Simulation summary

TaN (P-62m), Ta migration by the vacancy mechanism, self-diffusion
functional: DFT (r2SCAN)
remark: not checked against measurements; activation energies built on it missed their lab check
migration barrier within the (001) plane: 3.46 eV
upper bound on the barrier to 3D long-range migration, Em: 4.03 eV

the Al adatom on Al/Cu-terminated C2/m CuAl(001), ideal cut, lowest-energy termination, cell with β = 125°
functional: DFT (PBEsol)
remark: the same calculation in r2SCAN missed its lab check on pure metals' adatoms
barrier height for migration along the [0-10] direction: 0.46 eV
diffusion activation energy parallel to [0-10], including the defect formation energy, for the stoichiometric crystal at 300 °C: 0.87 eV
energy barrier to migration at right angles to [0-10]: 0.92 eV
Ea of diffusion ⊥ [0-10], formation energy included, stoichiometric crystal at 300 °C: 1.33 eV

Ta2N (P-31m), Si migration by the vacancy mechanism, on Ta's site, paired with a vacancy of Ta
functional: HSE06 on r2SCAN geometries
remark: not checked against measurements; a hybrid on so coarse a k-mesh is unreliable in a metal; activation energies built on it missed their lab check
Em (3D): 3.80 eV
highest saddle-point energy for solute jumps, relative to the most stable solute–vacancy pair: 3.80 eV

diffusion of the W self-interstitial along the coincidence interface of tetragonal WSi2(110) with N-terminated TiN(111), matched at 4:9 surface cells, rotated by 0.2°, TiN strained by 1.2% and 0.4%
functional: RPBE
remark: the same calculation in r2SCAN missed its lab check; an idealized interface
migration activation energy Ea,m parallel to [-111]: 2.19 eV
in-plane diffusion barrier normal to [-111]: 2.19 eV

Rh, Rh-vacancy-assisted migration of Rh-site Cr, path: the lowest for long-range travel
functional: DFT (PBEsol)
E_mig: 1.63 eV

Os2Al3 (I4/mmm), Os on Al's site paired with one Al vacancy
functional: DFT (r2SCAN)
remark: this method missed its lab check on diffusion in compounds; its lowest form is Os vacancy plus 2 × Os on Al's site; a lower path may exist; uses lower magnetic states in which it wasn't relaxed
Em along c: 3.24 eV
Q∥c (formation plus migration), stoichiometric crystal at 300 °C: 6.52 eV
migration barrier along the c axis relative to the lowest metastable state on the path: 2.62 eV
transition-state energy for migration along the c axis, referenced to the unreconstructed defect: 2.70 eV

GaAs, Ti diffusing interstitially, path: the lowest for long-range travel, charge +2
functional: hybrid DFT (HSE06)
E_mig: 1.36 eV

cubic Ir (Fm-3m, No. 225), vacancy-assisted Ru migration, on the Ir sublattice, in a pair with one Ir vacancy
functional: RPBE on r2SCAN geometries
remark: not checked against measurements
Em (3D): 2.58 eV
highest saddle-point energy for solute jumps, relative to the most stable solute–vacancy pair: 2.58 eV
binding energy of the solute–vacancy pair (positive values mean binding): -0.03 eV

cubic diamond (C), C-vacancy-assisted migration of C-site N, path: the lowest for long-range travel, charge 0
functional: DFT (PBEsol)
E_mig: 5.01 eV

diffusion of the Si self-interstitial along the (101) twin boundary in C54 TiSi2, with a the shortest axis and c the longest
functional: DFT (r2SCAN)
remark: not checked against measurements; may depend on the cell's width
migration activation energy Ea,m parallel to [-101]: 0.37 eV
minimum migration barrier over directions, relative to the bulk value: 0.31 eV
migration barrier in the easiest direction minus the bulk's, plus the segregation energy: 0.64 eV

rhombohedral CaSi2 (R-3m, No. 166), V_CaV_Si
functional: DFT (r2SCAN)
remark: this method missed its lab check on diffusion in compounds; uses lower magnetic states in which it wasn't relaxed
activation energy for migration within the ab plane: 0.46 eV
sum of defect formation energy and basal-plane migration barrier, stoichiometric crystal at 300 °C: 2.63 eV

hexagonal Ti5Si3 (P63/mcm, No. 193), vacancy-assisted Na migration, on the Ti sublattice, in a pair with one Ti vacancy
functional: RPBE on r2SCAN geometries
remark: not checked against measurements; activation energies built on it missed their lab check
energy barrier for migration parallel to [001]: 2.58 eV
upper bound on the barrier to 3D long-range migration, Em: 3.16 eV
highest saddle-point energy for solute jumps, relative to the most stable solute–vacancy pair: 1.08 eV

diamond-cubic Ge (Fd-3m), Mg migration by the interstitial mechanism, path: the lowest for long-range travel, charge +2
functional: hybrid DFT (HSE06)
E_mig: 0.79 eV

cubic Mo3Si (Pm-3n, No. 223), Si_Mo-V_Mo pair
functional: DFT (PBEsol)
remark: the same calculation in r2SCAN missed its lab check on diffusion in compounds
E_mig: 1.66 eV
Ea of diffusion including the defect formation energy, stoichiometric compound at 300 °C: 5.47 eV

cubic ZrN (Fm-3m, No. 225), vacancy-assisted Ti migration, on the Zr sublattice, in a pair with one Zr vacancy
functional: optB86b-vdW on r2SCAN geometries
remark: not checked against measurements; activation energies built on it missed their lab check
Em (3D): 4.03 eV
highest saddle-point energy for solute jumps, relative to the most stable solute–vacancy pair: 3.51 eV

cubic TiC (Fm-3m, No. 225), vacancy-assisted Cu migration, on the Ti sublattice, in a pair with one Ti vacancy
functional: optB86b-vdW on r2SCAN geometries
remark: not checked against measurements; a lower path may be missing; activation energies built on it missed their lab check
energy barrier for migration parallel to [111]: 4.06 eV
upper bound on the barrier to 3D long-range migration, Em: 4.06 eV
highest saddle-point energy for solute jumps, relative to the most stable solute–vacancy pair: 2.42 eV